Simulation summary

Crystal; Space group; Case; Theory; Remark; Result
trigonal InAlPAs; P3m1, #156; uniaxial strain ∥ [1-100]: -4.5%; PET-OMat-S (machine-learned potential); -; "energy relative to the unstrained structure 14.44 meV atom⁻¹; axial stress under uniaxial loading (tensile positive) -4.003 GPa"
wurtzite InN; P63mc; -4.5% biaxial strain in the (10-10) plane, other dimensions held; PBEsol; -; "energy relative to the unstrained structure 66.12 meV atom⁻¹; mean biaxial stress (tension positive) -16.49 GPa"
rhombohedral ordered AlAs0.4Sb0.6; R-3m, #166; (11-20) plane strained biaxially by -3%; LAK; doubtful; energy relative to the unstrained structure 14.05 meV atom⁻¹
tetragonal BaPt2As; I-42d, #122; uniaxial strain ∥ [110]: -2%; OFR2; -; "energy relative to the unstrained structure 1.215 meV atom⁻¹; axial stress under uniaxial loading (tensile positive) -0.669 GPa"
ScAlN2; P3m1; -1.6% biaxial strain in the (0001) plane; MS0; -; "energy relative to the unstrained structure 5.470 meV atom⁻¹; mean biaxial stress (tension positive) -4.186 GPa"
Bi2Sb2SSeTe4; Cm; -1% uniaxial strain along [001]; r²SCAN+D3(BJ); -; "energy relative to the unstrained structure 0.545 meV atom⁻¹; axial stress under uniaxial loading (tensile positive) -0.563 GPa"
BeZnS2; P3m1; -2% uniaxial strain along [1-100]; PBEsol; -; "energy relative to the unstrained structure 2.638 meV atom⁻¹; axial stress under uniaxial loading (tensile positive) -2.328 GPa"
MgHgS2; R-3m; +0.5% biaxial strain in the (0001) plane; LDA; -; "energy relative to the unstrained structure 0.175 meV atom⁻¹; mean biaxial stress (tension positive) 0.369 GPa"
wurtzite SiGe; P63mc; -1.2% biaxial strain in the (0001) plane; MS1; -; "energy relative to the unstrained structure 4.737 meV atom⁻¹; mean biaxial stress (tension positive) -2.956 GPa"
tetragonal ordered Hg0.8Zn0.2S; I-4m2, #119; uniaxial strain ∥ [100]: +1%; optPBE-vdW; -; "energy relative to the unstrained structure 0.306 meV atom⁻¹; axial stress under uniaxial loading (tensile positive) 0.421 GPa"
Li7TaO6; R3; -2.25% biaxial strain in the (11-20) plane, other dimensions held; r²SCAN+SOC; -; "energy relative to the unstrained structure 7.617 meV atom⁻¹; mean biaxial stress (tension positive) -6.230 GPa"
trigonal InGaBP3; P3m1, #156; uniaxial strain ∥ [0001]: -1%; PBEsol; -; "energy relative to the unstrained structure 1.170 meV atom⁻¹; axial stress under uniaxial loading (tensile positive) -1.953 GPa"
trigonal KCdSbCl6; P312, #149; (0001) plane strained biaxially by -2%; PBEsol; -; "energy relative to the unstrained structure 2.374 meV atom⁻¹; mean biaxial stress (tension positive) -0.610 GPa"
monoclinic Sr3Ca3GeO8; C2/m, #12; (001) plane strained biaxially by +1.5%; PET-OMat-S+D3(BJ) (machine-learned potential); -; "energy relative to the unstrained structure 4.546 meV atom⁻¹; mean biaxial stress (tension positive) 3.046 GPa"
rhombohedral ordered SnS0.25Te0.75; R-3m, #166; +2% strain along [11-20], no Poisson relaxation; PBEsol; -; "energy relative to the unstrained structure 3.101 meV atom⁻¹; axial stress under uniaxial loading (tensile positive) 1.681 GPa"
hexagonal TaRhCo; P6_3/mmc, #194; (0001) plane strained biaxially by +3%; MACE-MPA-0 (machine-learned potential); -; "energy relative to the unstrained structure 40.67 meV atom⁻¹; mean biaxial stress (tension positive) 14.49 GPa"
hexagonal YFI2; P6_3/mmc, #194; (11-20) plane strained biaxially by +3%; r²SCAN+D3(BJ); -; "energy relative to the unstrained structure 7.173 meV atom⁻¹; mean biaxial stress (tension positive) 1.224 GPa"
lithium niobate-type MgTiO3; -; uniaxial strain ∥ [11-20]: +2%; PBEsol; -; "energy relative to the unstrained structure 3.063 meV atom⁻¹; axial stress under uniaxial loading (tensile positive) 4.879 GPa"
rhombohedral Al4C3; R-3m, #166; uniaxial strain ∥ [1-100]: -4.5%; optB88-vdW; -; "energy relative to the unstrained structure 22.11 meV atom⁻¹; axial stress under uniaxial loading (tensile positive) -13.59 GPa"
NbAsP; C2/m; +1.2% shear strain between [001] and [010]; AM05; -; "energy relative to the unstrained structure 0.819 meV atom⁻¹; shear stress τ 1.311 GPa"
BaScGeF; P4/nmm; -1% biaxial strain in the (110) plane; PBEsol; -; "energy relative to the unstrained structure 1.297 meV atom⁻¹; mean biaxial stress (tension positive) -0.861 GPa"
orthorhombic LaAuSe2; Pnnm, #58; (010) plane strained biaxially by -1.5%; r2SCAN; -; "energy relative to the unstrained structure 1.371 meV atom⁻¹; mean biaxial stress (tension positive) -0.513 GPa"
Al4PAs2Sb; R3m; +3% uniaxial strain along [0001], other dimensions held; r2SCAN; -; "energy relative to the unstrained structure 9.604 meV atom⁻¹; axial stress under uniaxial loading (tensile positive) 4.229 GPa"
rutile SnO2; P4_2/mnm, #136; (110) plane strained biaxially by -3%; PBEsol; -; "energy relative to the unstrained structure 39.36 meV atom⁻¹; mean biaxial stress (tension positive) -17.94 GPa"